r²SCAN predicts that Hf3GaC2 in P63/mmc, hexagonal has an electrical resistivity due to phonon scattering at room temperature in the direction of highest conductivity, calculated with r²SCAN of 15.47 μΩ-cm, a r2SCAN electrical resistivity anisotropy ratio (max/min) of 5.42, a ρph(77 K) from Ziman's formula with r2SCAN of 3.88 μΩ-cm, a temperature coefficient of the phonon-limited resistivity at room temperature in r2SCAN of 0.371 % per K, a Drude momentum relaxation time at room temperature calculated with r²SCAN of 15.1 fs and an intraband plasma energy at the r2SCAN level of 3.90 eV.